formula	space group	case	method	SC transition temperature (r2SCAN, hole-doped, 0.02 h⁺/atom) [K]	anisotropic T<sub>c</sub> at a doping of 0.02 holes per atom (r2SCAN) [K]	e-ph coupling parameter for 0.02 doped holes per atom using the r²SCAN functional	ω<sub>log</sub> (r2SCAN, 0.02 holes/atom) [meV]
calcium magnesium selenide Ca<sub>3</sub>MgSe<sub>4</sub>	Cmmm	carriers: holes, per-atom: 0.02	r2SCAN	0.0	0.0	0.12	13.7